Simulation summary

[rev-vdW-DF2] lone Fe adatom on Ti-terminated TiN(111) with nothing else adsorbed (remark: the program warned about an electronic state; functionals disagree on its spin): distance to the nearest Ti atom (at the easiest hop's saddle) = 2.31 Å, height above the clean surface's outermost atom (at the easiest hop's saddle) = 1.77 Å, Bader charge (at the easiest hop's saddle) = -0.74 e, magnitude of its Hirshfeld spin moment (at the easiest hop's saddle) = 1.99 μB